{"compound": "YOF (0001)/1L MoSe2 interface", "method": "r2SCAN+rVV10", "remark": "this method missed its lab check", "out-of-plane static dielectric constant of the film": 11.3}
{"compound": "1L-Sb2Te2Se/1L-PtSe2", "method": "r2SCAN+rVV10 with HSE06 band edges", "CBM of Sb2Te2Se relative to PtSe2 [eV]": -0.412}